DFT results

When a Cl atom (in Cl3Ti; bonded to Ti; Cl-Ti 2.27 Å) of the adsorbed product of the step TiCl4 → TiCl3* + Cl* on MgO(100) (clean surface) (adsorption density 0.71 nm⁻²) is calculated with r2SCAN+rVV10 (remark: the product may have lower forms), the vertical offset Δz from the highest non-H atom of the pre-adsorption surface is 2.8 angstrom.

When a C atom (in C9H9O3Ru; bonded to O and Ru, and to Pt of the surface; C-O 1.17 Å, C-Ru 2.18 Å, C-surface Pt 2.02 Å) of the adsorbed product of the step Ru(dmbd)(CO)3 → C9H9O3Ru* + H* (Ru(dmbd)(CO)3 dissociates at a C-H bond of one of the diene's methyls; dmbd = 2,3-dimethylbutadiene) on Pt(111) with a quarter monolayer of O adsorbed at fcc hollows in a (2×2) pattern (adsorption density 0.94 nm⁻²) is calculated with r2SCAN+rVV10 (remark: the program warned about the relaxation's electronic state; the product may have lower forms), the vertical offset Δz from the highest non-H atom of the pre-adsorption surface is 1.0 angstrom.

We ran r2SCAN+rVV10 on an F atom (bonded to C; F-C 1.31 Å; one of 2 alike) of intact adsorbed hexafluoroacetylacetone (enol) on fluorinated (001)-oriented m-HfO2 slab with 7.6 bridge-bonded F atoms per nm² (adsorption density 0.95 nm⁻²) (remark: one of several forms of this termination; the surface is metastable, as it has a lower form; at best metastable, as a reacted form is lower) and found that its vertical offset Δz from the highest non-H atom of the pre-adsorption surface is 1.7 angstrom.

We ran r2SCAN+rVV10 on a Co atom (bonded to 5 C and Co) of intact adsorbed dicobalt hexacarbonyl tert-butylacetylene on Ir(111) with a quarter monolayer of O adsorbed at fcc hollows in a (2×2) pattern (adsorption density 0.98 nm⁻²) (remark: at best metastable, as a reacted form is lower) and found that its vertical offset Δz from the highest non-H atom of the pre-adsorption surface is 1.5 angstrom.

When a C atom (bonded to O and W, and to N of the surface; C-O 1.29 Å, C-W 2.20 Å, C-surface N 1.44 Å) of intact adsorbed W(CO)6 on AlN(10-10) (clean surface) (adsorption density 1.08 nm⁻²) is calculated with r2SCAN+rVV10 (remark: at best metastable, as a reacted form is lower; a bond of the surface opens), the vertical offset Δz from the highest non-H atom of the pre-adsorption surface is 1.4 angstrom.